Computed values

r2SCAN ΔSCF on r2SCAN+rVV10 geometries run on amorphous HfO2 with a surface OH density of 6.7 nm⁻², surface Hf atom (bonded to 6 O, and to O of the adsorbate; 2.3 Å below the adsorbate-free surface's top heavy atom; one of 2 alike) beside intact adsorbed MeCHO, coverage 0.84 × 10¹⁴ cm⁻² (remark: its lab check passed, but had no case like this; one small patch, and a learned potential made the glass; its calibration, in a metal, may not carry over; a bond of the surface opens; less sure for a transition metal in a compound) finished: Hf 4f7/2 binding energy (referenced to the vacuum level of the adsorbate-free surface, calibrated to one measured line) = 20.95 eV